DFT results

Calculations on the band of the rock of CH3 bonded to Si (mixed with the antisymmetric Si-C stretch of CH3 bonded to Si; the 2nd highest in wavenumber of 3 such; 2 modes per cell) at the reacting site after the step O-H* + SiMe3(NMe2) → O-SiMe3* + HNMe2 on dried amorphous SiO2, with strained, exposed Si and 1.4 free OH per nm² (1.5 nm² cell) with r²SCAN+rVV10 (remark: one small patch, and a learned potential made the glass; the product may have lower forms) yield a share of the assigned vibration in the band of 67 %.